Calculations on a shorted capacitor of polar (Pca21) Hf0.5Zr0.5O2 (111) between Rh(111) electrodes (6 cation planes thick, ordered alloy, fcc Rh strained to fit the film, abrupt single-domain model, polarization counted from cubic fluorite, with 1/2 O removed for each outermost cation at its top interface, polarized toward the top interface) with PBEsol on r²SCAN+rVV10 geometries (remark: not checked against measurements; includes any change in the interface's reconstruction) yield an uncorrected oxygen removal energy at the stoichiometric interface with respect to O2 at 0 K of 3.08 eV per O removed.

With spin-polarized r²SCAN+rVV10 on geometries relaxed without spin, we obtain for an MFM capacitor at V = 0 (film: Pca21 Hf0.5Zr0.5O2 (001), both electrodes: IrO2 (100) with O termination) (8 cation planes thick, ordered alloy, rutile IrO2 strained to fit the film, abrupt single-domain model, polarization counted from cubic fluorite, with 1/2 O removed for each outermost cation at its top interface, polarized toward the top interface) (remark: not checked against measurements; an electrode reconstructed; the film became distorted at an interface; the reference film became distorted at an interface; includes any change in the interface's reconstruction) an uncorrected oxygen removal energy at the stoichiometric interface with respect to O2 at 0 K of 3.11 eV per O removed.

With LDA on r²SCAN+rVV10 geometries, we obtain for an MFM capacitor at V = 0 (film: Pca21 Hf0.5Zr0.5O2 (001), both electrodes: TaN (111) with Ta termination) (8 cation planes thick, ordered alloy, rock-salt TaN strained to fit the film, abrupt single-domain model, polarization counted from cubic fluorite, with 1 O removed for each outermost cation at its top interface, polarized toward the top interface) (remark: not checked against measurements; an electrode reconstructed; an electrode reconstructed in the reference capacitor; includes any change in the interface's reconstruction) an uncorrected oxygen removal energy at the stoichiometric interface with respect to O2 at 0 K of 5.30 eV per O removed.